DFT results

Formula; Method; Remark; Calculated band gap (tail states included) [eV]
amorphous Si78Sc22 oxide; hybrid DFT (HSE06); a learned potential made the glass; 5.720
amorphous Si–Ta–O–N (27.4 at.% Si, 5.6 at.% Ta, 63.7 at.% O and 3.4 at.% N); hybrid DFT (HSE06); a learned potential made the glass; 4.062
amorphous Si70Sc30 oxynitride with 6% N; hybrid DFT (HSE06); a learned potential made the glass; 4.922
amorphous Sr–Si–Al–O (18.2 at.% Sr, 15.8 at.% Si, 6.5 at.% Al and 59.5 at.% O); hybrid DFT (HSE06); a learned potential made the glass; 5.349
amorphous Si–La–Y–O (26.4 at.% Si, 6.2 at.% La, 2.1 at.% Y and 65.3 at.% O); hybrid DFT (HSE06); a learned potential made the glass; 5.759
amorphous Mg–Al–Si–O (17.8 at.% Mg, 12.4 at.% Al, 11.2 at.% Si and 58.7 at.% O); hybrid DFT (HSE06); a learned potential made the glass; 5.097
amorphous La–Si–Al–O (20.1 at.% La, 10.6 at.% Si, 7.2 at.% Al and 62.1 at.% O); hybrid DFT (HSE06); a learned potential made the glass; 5.414
amorphous Si–Al–O–N (35.6 at.% Si, 1.9 at.% Al, 39.4 at.% O and 23.1 at.% N); hybrid DFT (HSE06); a learned potential made the glass; 4.747
amorphous Si–Al–Y–O (15.2 at.% Si, 12.2 at.% Al, 9.6 at.% Y and 63 at.% O); hybrid DFT (HSE06); a learned potential made the glass; 5.626
amorphous La–Si–O–N (20.3 at.% La, 17.3 at.% Si, 57.5 at.% O and 5 at.% N); hybrid DFT (HSE06); a learned potential made the glass; 4.896
amorphous Si–Al–O–N (31.7 at.% Si, 4.3 at.% Al, 51.8 at.% O and 12.1 at.% N); DFT (r2SCAN); a learned potential made the glass; 4.049
amorphous Al–Si–Ta–Ti–O (18.5 at.% Al, 9.2 at.% Si, 5.3 at.% Ta, 2.5 at.% Ti and 64.5 at.% O); hybrid DFT (HSE06); a learned potential made the glass; 4.866
amorphous Si–Sc–O (29.4 at.% Si, 4.8 at.% Sc and 65.9 at.% O); hybrid DFT (HSE06); a learned potential made the glass; 5.824
amorphous Al–Ta–Si–O (12.4 at.% Al, 10.8 at.% Ta, 10.4 at.% Si and 66.4 at.% O); hybrid DFT (HSE06); a learned potential made the glass; 4.793
amorphous Si–Ti–O–N (33.9 at.% Si, 3.3 at.% Ti, 39.6 at.% O and 23.2 at.% N); hybrid DFT (HSE06); a learned potential made the glass; 3.468
amorphous Al–Si–Sc–O (26.6 at.% Al, 6.9 at.% Si, 5 at.% Sc and 61.4 at.% O); hybrid DFT (HSE06); a learned potential made the glass; 5.495
amorphous Sr48Si43Y9 oxynitride with 20% N; hybrid DFT (HSE06); a learned potential made the glass; 3.947
amorphous Sr–Si–Y–O (21.5 at.% Sr, 14.9 at.% Si, 5 at.% Y and 58.7 at.% O); hybrid DFT (HSE06); a learned potential made the glass; 5.016
amorphous Si57Sc24La19 oxynitride with 27% N; hybrid DFT (HSE06); a learned potential made the glass; 4.532
amorphous Sr–Si–Ta–O–N (21.4 at.% Sr, 14.8 at.% Si, 4.9 at.% Ta, 50.1 at.% O and 8.8 at.% N); hybrid DFT (HSE06); a learned potential made the glass; 4.279
amorphous Si–Sr–O–N (23.6 at.% Si, 15.8 at.% Sr, 55.8 at.% O and 4.8 at.% N); hybrid DFT (HSE06); a learned potential made the glass; 4.805
amorphous Si–Al–O (28.2 at.% Si, 6.2 at.% Al and 65.6 at.% O); hybrid DFT (HSE06); a learned potential made the glass; 6.315
amorphous Si–Al–O–N (28.5 at.% Si, 7.1 at.% Al, 58 at.% O and 6.4 at.% N); DFT (r2SCAN); a learned potential made the glass; 4.341
amorphous Si62La30Ta8 oxide; hybrid DFT (HSE06); a learned potential made the glass; 5.574